At the RPBE on rescaled PBEsol geometries level, the Mn impurity on the (100) surface of cubic Cu (copper) (Fm-3m) (on unreconstructed stepped (9 -1 1) with 11.4 Å terraces and step edges parallel to [011], one Mn every 7.6 Å along the step direction) (remark: not checked against measurements; the binding is too near zero to tell its sign) shows an E_terrace − E_step (total energies at the most stable site of each kind, positive if the step is preferred) of 0.04 eV, a change in step energy per unit length on moving Mn from the terrace to the step of -6 meV/Å, a log10 of the step-to-terrace site occupancy ratio (most stable site of each, dilute Boltzmann estimate at 25 °C) of 0.8, a log10 of the step-to-terrace site occupancy ratio (most stable site of each, dilute Boltzmann estimate at 200 °C) of 0.5 and a log10 of the step-to-terrace site occupancy ratio (most stable site of each, dilute Boltzmann estimate at 400 °C) of 0.3.
At the DFT (PBEsol) level, atomic C_ads on the (0001) face of hexagonal Ru (ruthenium) (P6_3/mmc) (close-packed B step with a triangular microfacet, on unreconstructed stepped (01-19) with terraces averaging 10.5 Å wide between alternating A- and B-type steps, one C every 8.1 Å along the step) (remark: not checked against measurements) shows an E_terrace − E_step (total energies at the most stable site of each kind, positive if the step is preferred) of -0.18 eV, a change in step energy per unit length on moving C from the terrace to the step of 22 meV/Å, a log10 of the step-to-terrace site occupancy ratio (most stable site of each, dilute Boltzmann estimate at 25 °C) of -3.0, a log10 of the step-to-terrace site occupancy ratio (most stable site of each, dilute Boltzmann estimate at 200 °C) of -1.9 and a log10 of the step-to-terrace site occupancy ratio (most stable site of each, dilute Boltzmann estimate at 400 °C) of -1.3.